Computed values

Crystal & Method & Remark & Result \\
\hline
surface reaction H$_{2}$O* + Br* ⟶ HBr* + OH* on the Mo(110) slab & harmonic transition-state theory on r2SCAN+rVV10//rev-vdW-DF2 & the same calculation in rev-vdW-DF2 missed its lab check on barriers & log10 k$_{fwd}$ (s⁻¹ per site, unit coverages) at 200 °C -1.2; log10 k$_{fwd}$ (s⁻¹ per site, unit coverages) at 300 °C 1.2; log10 k$_{fwd}$ (s⁻¹ per site, unit coverages) at 400 °C 2.9; base-10 logarithm of the per-site reverse rate constant in s⁻¹ at 300 °C and unit coverages 11.3 \\
Ru(CH$_{3}$)(CO)$_{2}$* fragmentation step giving Ru(CO)$_{2}$* + CH$_{3}$* on an Ru(0001) slab & harmonic transition-state theory on r2SCAN+rVV10//rev-vdW-DF2 & the same calculation in rev-vdW-DF2 missed its lab check on barriers; no saddle, as the path falls straight to the products & log10 of the forward rate constant in s⁻¹ at 200 °C 6.5; log10 of the forward rate constant in s⁻¹ at 300 °C 7.7; log10 of the forward rate constant in s⁻¹ at 400 °C 8.5; base-10 logarithm of the per-site reverse rate constant in s⁻¹ at 300 °C and unit coverages 4.1 \\